{"compound": "AgCuS", "space_group": "Pnma, #62", "system": "(010) face, t_film = 4.0 Å", "method": "r2SCAN meta-GGA", "specific surface energy [J m-2]": 0.3}
{"compound": "NbTa₂O₆", "space_group": "P-3m1, #164", "system": "(10-10) face, t_film = 6.3 Å", "method": "r2SCAN meta-GGA", "specific surface energy [J m-2]": 0.7}